Q: What does r²SCAN give for Ir5Co3 (space group C2/c)?
A: The net moment is 0.94 μB/atom.

Task: estimate the r2SCAN+rVV10 result for AlBeMgAgTe4 (space group Pc).
Answer: net moment 0.00 μB/atom

Q: What does r²SCAN give for SnCdRb2S4 (space group C2/c)?
A: The net moment is 0.00 μB/atom.

Q: What does r2SCAN+rVV10 give for HgZn11Ga4S16Cl4 (space group P-4)?
A: The net moment is 0.00 μB/atom.

Task: estimate the r²SCAN result for Hf2FeCo5B2 (space group P4/mbm).
Answer: net moment 0.70 μB/atom

Task: estimate the r2SCAN+rVV10 result for MgZn3TeS3 (space group Cm).
Answer: net moment 0.00 μB/atom

Task: estimate the r²SCAN result for AlRu6Ti3Si2 (space group C2/m).
Answer: net moment 0.00 μB/atom

Task: estimate the r²SCAN result for V10Mg11O21 (space group C2/m).
Answer: net moment 0.00 μB/atom

Task: estimate the PBEsol result for NbTi3N5 (space group Cmcm).
Answer: net moment 0.00 μB/atom

Q: What does r²SCAN give for Th3Ca2Ge3C (space group P63/mcm)?
A: The net moment is 0.00 μB/atom.

Q: What does r2SCAN+rVV10 give for Ba2AgPb2AsTe3 (space group P-6m2)?
A: The net moment is 0.00 μB/atom.

Q: What does r2SCAN+rVV10 give for ordered Hf0.5Zr0.5Se2 (space group P2/m)?
A: The net moment is 0.00 μB/atom.

Q: What does r²SCAN give for MnCoPtGe (space group F-43m)?
A: The net moment is 1.50 μB/atom.

Q: What does r²SCAN give for YRu2Si2 (space group P4/nmm)?
A: The net moment is 0.00 μB/atom.

Task: estimate the HSE06 result for ZrHfMg2O6 (space group R3).
Answer: net moment 0.00 μB/atom

Q: What does r²SCAN give for La10Na8N2S17 (space group Cm)?
A: The net moment is 0.00 μB/atom.

Q: What does r²SCAN give for Ba3Si2O5Br4 (space group P4212)?
A: The net moment is 0.00 μB/atom.

Q: What does r²SCAN give for NbTi2ScZn2O10 (space group Pbcm)?
A: The net moment is 0.00 μB/atom.

Task: estimate the r²SCAN result for Zr4HfN (space group C2/c).
Answer: net moment 0.00 μB/atom

Task: estimate the r²SCAN result for ZnCd2TeSe2 (space group P3m1).
Answer: net moment 0.00 μB/atom

Q: What does r2SCAN+rVV10 give for Cd2Al2Te5 (space group C2)?
A: The net moment is 0.00 μB/atom.

Q: What does r²SCAN give for NaSiSe2 (space group C2/m)?
A: The net moment is 0.00 μB/atom.

Task: estimate the r²SCAN result for AgHoO2 (space group P63/mmc) (remark: 4f moments left out).
Answer: net moment 0.00 μB/atom

Task: estimate the r²SCAN result for W6CuN9 (space group P-62m).
Answer: net moment 0.00 μB/atom

Q: What does r²SCAN give for CoSrN (space group P42/mmc)?
A: The net moment is 0.00 μB/atom.

Q: What does r²SCAN give for Ni6RuAl5Si3 (space group R3m)?
A: The net moment is 0.00 μB/atom.

Q: What does r²SCAN give for MgSb2O6 (space group P-31m)?
A: The net moment is 0.00 μB/atom.

Task: estimate the r2SCAN+rVV10 result for La2SiF2 (space group P-3m1).
Answer: net moment 0.00 μB/atom

Task: estimate the r²SCAN result for cubic MoC.
Answer: net moment 0.00 μB/atom

Q: What does r2SCAN+D4 give for GaLa6Te5 (space group P-3m1) (remark: the magnetic order is undecided)?
A: The net moment is 0.00 μB/atom.

Task: estimate the r²SCAN result for TaLa3S7 (space group P63mc).
Answer: net moment 0.00 μB/atom

Q: What does HSE06 give for Ga2Se3O12 (space group R-3)?
A: The net moment is 0.00 μB/atom.